Calculated properties

A slab cut parallel to the (110) plane of PdCu4Zn5 (roughly 8 Å in thickness, outermost Zn sites occupied by Mg) was studied in WC (remark: doubtful), where its density of states within about 0.2 eV of the Fermi level equals 0.371 states/eV per atom.
Within HSE06, a (10-10) film of Co3AuSn2 (about 11 Å thick (on the ordered crystal's own axes)) is found to have a density of states within about 0.2 eV of the Fermi level of 0.233 states/eV per atom, a spin polarisation near the Fermi level of 2.79 % and a largest spin moment on one atom of 1.998 μB.
A slab cut parallel to the (10-11) plane of magnesium diboride (MgB2) (roughly 11 Å in thickness, outermost Mg sites occupied by Sc) was studied in HSE06, where its density of states within about 0.2 eV of the Fermi level equals 0.153 states/eV per atom.
Within r2SCAN, FePt4Pd in P4/mmm is found to have a density of states within about 0.2 eV of the Fermi level of 1.113 states/eV per atom, a spin polarisation near the Fermi level of -19.37 % and a largest spin moment on one atom of 3.359 μB.
the Ag2V3S6Te (10-10) surface in P-62m, #189 (4.7 Å thick) was studied in r2SCAN, where its density of states within about 0.2 eV of the Fermi level equals 0.503 states/eV per atom.
An ultrathin sheet of ordered Hf0.6Ti0.4Se2 in C2/m, #12 (2-layer slab) was studied in LDA, where its density of states within about 0.2 eV of the Fermi level equals 0.189 states/eV per atom.
Within SG4, a slab cut parallel to the (100) plane of CaMgPd (roughly 14 Å in thickness, outermost Mg sites occupied by Cd) is found to have a density of states within about 0.2 eV of the Fermi level of 0.410 states/eV per atom.
Ti4GeC2Bi in P-6m2 was studied in vdW-DF2, where its density of states within about 0.2 eV of the Fermi level equals 0.631 states/eV per atom.
Within LDA, LiVF4 in Cmmm is found to have a density of states within about 0.2 eV of the Fermi level of 0.749 states/eV per atom, a spin polarisation near the Fermi level of 100 % and a largest spin moment on one atom of 1.468 μB.
the MgScHfFe (1 1 0) surface in P4mm, #99 (4.3 Å thick) was studied in r2SCAN+rVV10, where its density of states within about 0.2 eV of the Fermi level equals 0.898 states/eV per atom.
The (010) surface of FeIrB in Fdd2 (9.7 Å film) was studied in HSE06, where its density of states within about 0.2 eV of the Fermi level equals 0.231 states/eV per atom, its spin polarisation near the Fermi level equals -24.88 % and its largest spin moment on one atom equals 3.313 μB.
the Ni6Ge2Si (10-10) surface in P-62m, #189 (5.6 Å thick) was studied in r2SCAN, where its density of states within about 0.2 eV of the Fermi level equals 0.600 states/eV per atom.
the WCr5 (1 1 0) surface in C2/m, #12 (11.0 Å thick) was studied in PBEsol, where its density of states within about 0.2 eV of the Fermi level equals 0.998 states/eV per atom.
The (10-10) surface of Ta2PtAl3 in P63/mmc (8.9 Å film) was studied in r2SCAN, where its density of states within about 0.2 eV of the Fermi level equals 0.591 states/eV per atom.
Within PBEsol, LaFe2AlO6 in Imm2, #44 is found to have a density of states within about 0.2 eV of the Fermi level of 0.502 states/eV per atom, a spin polarisation near the Fermi level of -61.81 % and a largest spin moment on one atom of 2.434 μB.
Within r2SCAN, the (110) surface of Nb3W4Mo in P4mm (4.5 Å film) is found to have a density of states within about 0.2 eV of the Fermi level of 1.204 states/eV per atom.